First-principles data

TlAcSe2 (space group R-3m), (11-20) surface plane, film thickness 11.3 Å by sX-LDA (remark: doubtful: it includes the strain energy of another functional's geometry) => surface energy 0.68 J/m2